USi3 (space group Pm-3m) by DFT-r2SCAN → spin moment of U 0.00 μB
UO (space group Fm-3m) by optB88-vdW → spin moment of U 1.64 μB
UO2 (space group Fm-3m) by DFT-HSE06 → spin moment of U 1.71 μB; vs observed: ordered moment = 1.8 μB (for U, neutron diffraction)
uranium tetraboride (UB4) (space group No. 127) by r2SCAN+D4 → spin moment of U 1.80 μB
α-uranium disilicide by PBE0 → spin moment of U 2.34 μB
AlB2-type uranium diboride by HSE06+D3 → spin moment of U 1.01 μB
Ru2USi2 (space group No. 139) by RPBE → spin moment of U 1.91 μB; vs observed: ordered moment = 0.03 μB (for U, low temperature ordered moment)
triuranium silicide (U3Si) (space group No. 140) by HSE06+D3 → spin moment of U 1.15 μB